{"compound": "gas-phase ion-pair formation e⁻ + SiMe(NC4H8) → SiMe⁻ + NC4H8⁺ (rearranged) + e⁻", "system": "ligand: pyrrolidino", "method": "B2GP-PLYP-D3(BJ)//ωB97X-D3(BJ)", "remark": "not checked against measurements", "thermochemical threshold at 0 K [eV]": 8.43}
{"compound": "F⁻ production by DEA to gas-phase CF3CH2OH with CF2CH2OH as the neutral fragment", "system": "parent molecule: 2,2,2-trifluoroethanol", "method": "r²SCAN-D4//ωB97X-D3(BJ)", "remark": "not checked against measurements", "thermochemical threshold at 0 K [eV]": 1.98}
{"compound": "gas-phase dissociative electron attachment e⁻ + NbMe2 → NbMe⁻ + CH3", "method": "r²SCAN-D4//ωB97X-D3(BJ)", "remark": "not checked against measurements; a ground state's spin is unsure", "thermochemical threshold at 0 K [eV]": 2.12}
{"compound": "dissociative electron ionisation of an isolated LaCl molecule (products: La, Cl⁺, 2 e⁻)", "method": "B2GP-PLYP-D3(BJ)//ωB97X-D3(BJ)", "remark": "not checked against measurements; includes a large, rough spin-orbit shift; a ground state's spin is unsure; spin-contaminated; an atom's spin-orbit lowering may be too small", "thermochemical threshold at 0 K [eV]": 18.05}
{"compound": "dipolar dissociation (DD) channel e⁻ + CHClBrI → I⁻ + [CHClBr]⁺ + e⁻ (gas phase)", "method": "B2GP-PLYP-D3(BJ)//ωB97X-D3(BJ)", "remark": "not checked against measurements", "thermochemical threshold at 0 K [eV]": 7.09}
{"compound": "THF-loss channel leading to InCl3⁻ in gas-phase DEA to InCl3·THF", "system": "thf: tetrahydrofuran", "method": "B2GP-PLYP-D3(BJ)//ωB97X-D3(BJ)", "remark": "not checked against measurements", "thermochemical threshold at 0 K [eV]": -1.18}
{"compound": "dipolar dissociation (DD) channel e⁻ + NHF → H⁻ + [NF]⁺ + e⁻ (gas phase)", "method": "ωB97M-V//ωB97X-D3(BJ)", "remark": "not checked against measurements", "thermochemical threshold at 0 K [eV]": 14.61}
{"compound": "dissociative electron attachment to gas-phase IrO2F2 yielding IrOF2⁻ + O", "method": "r²SCAN-D4//ωB97X-D3(BJ)", "remark": "not checked against measurements", "thermochemical threshold at 0 K [eV]": 0.93}